Zr5Ge3N (P63/mcm, #193), P-on-N substitution, 1-in-4 replacement by SG4 → average DOS within approximately ±0.4 eV of the Fermi level 0.465 states/eV per atom
ordered Ba0.5Sr0.5MgSi (P4mm, #99), Sb-on-Si substitution (site 2 of 2), 1-in-16 replacement by DFT-PBEsol (remark: doubtful) → average DOS within approximately ±0.4 eV of the Fermi level 0.278 states/eV per atom
Hf2V3Fe (R-3m, #166), neutral Hf on the Fe site, supercell of 24 atoms by DFT-PBEsol → average DOS within approximately ±0.4 eV of the Fermi level 1.100 states/eV per atom
β-ZrSi (Cmcm), Ge substituting for Si, 1 in 12 by DFT-PBEsol → average DOS within approximately ±0.4 eV of the Fermi level 0.337 states/eV per atom